DFT results

At the GGA-PBEsol level, Ni8CrIn7 [I4/mmm] (close pair) (remark: doubtful) shows a pair binding energy (negative = bound) of 0.087 eV.
According to PBEsol+D3(BJ), Be2Cu4Sn2PS7 [Ima2] (middle pair) (remark: doubtful: it includes the strain energy of another functional's geometry) has a pair binding energy (negative = bound) of -0.102 eV.
At the rVV10 level, hafnium rhenium telluride (Hf13Re2Te10) [P1, No. 1] (pair in the close arrangement) (remark: doubtful) shows a pair binding energy (negative = bound) of 1.356 eV.
At the HSE level, Ga4Al4ON7 [Cm, No. 8] (distant dopant pair) (remark: doubtful: it includes the strain energy of another functional's geometry) shows a pair binding energy (negative = bound) of 0.166 eV.
At the PET-MAD-S 1.6+D3(BJ) (machine-learned potential) level, Li10Ga2SeS7 [Cm] (close pair) shows a pair binding energy (negative = bound) of -0.004 eV.
According to HSE, Ag4Cu4PO5 [C2] (close pair) (remark: doubtful: it includes the strain energy of another functional's geometry) has a pair binding energy (negative = bound) of -9.221 eV.
At the HSE level, Pt16Au2Ag9 intermetallic [Cm, No. 8] (dopant pair: middle) (remark: doubtful: it includes the strain energy of another functional's geometry) shows a pair binding energy (negative = bound) of 0.012 eV.
At the HSE level, Ba4Mg2AsO5 [P1] (far pair) (remark: doubtful: it includes the strain energy of another functional's geometry) shows a pair binding energy (negative = bound) of -3.459 eV.